Simulation summary

| compound | symmetry | system | method | result |
|---|---|---|---|---|
| gas-phase conversion of Ru(OH)Cl(CO)3 to Ru(OH)2(CO)3 via protonolysis by H2O with release of HCl | - | - | ωB97X-D3(BJ) | Ru-O bond length in the first product (bond formed by the reaction) 1.92 Å; MBO of the newly formed Ru–O bond in product 1 0.95; net atomic charge of Ru in the first product by Hirshfeld partitioning 0.47 e; newly formed H–Cl bond distance in product 2 1.28 Å; MBO of the newly formed H–Cl bond in product 2 0.99 |
| NiAl | Pm-3m | Ru-O pair (Ru on Ni's site and O off-centre on a vacant Ni site), CsCl type structure, 108-site supercell | r²SCAN | Ru–O separation in the most stable configuration found 4.15 Å |